formula & system & theory & remark & ¹⁷O quadrupolar coupling constant C_Q [MHz] & asymmetry η$_Q$ of the quadrupole coupling tensor \\
\hline
amorphous InGaZnO4 (cooled at 3 K/ps) & O atom (neighbours Ga at 1.93 Å (which has 5 O), Zn at 2.00 Å (4 O), Ga at 2.00 Å (5 O), In at 2.32 Å (6 O); 2.28 Å from the defect) at an O vacancy holding one H (charge -1; as H on metal; the missing O was bonded to 1 In, 1 Ga and 2 Zn; nearest metals Zn at 1.6 Å, Zn at 1.9 Å, Ga at 2.2 Å, In at 2.6 Å and Ga at 3.0 Å) & HSE06 on r²SCAN geometries & such values missed their lab check; a learned potential made the glass; metals trap two of the electrons, and in HSE06 such forms are almost never as stable as charge +1 & 2.16 & 0.32 \\